Computed values

Crystal; Case; Theory; Remark; Calculated bandgap shift upon doping, measured between the host-like band edges [eV]
heavily doped ZnTe (F-43m) with 3.12% substitution of Te by I ([I] = 5.6×10²⁰ cm⁻³); periodic array of neutral dopants, at the undoped r2SCAN+rVV10 lattice, no spin-orbit coupling; r2SCAN; the same calculation in HSE06 missed its lab check; -0.006
heavily doped AlSb (F-43m) with 3.12% substitution of Al by C ([C] = 5.4×10²⁰ cm⁻³); periodic array of neutral dopants, at the undoped r2SCAN+rVV10 lattice, no spin-orbit coupling; TASK on r²SCAN geometries; not checked against measurements; -0.076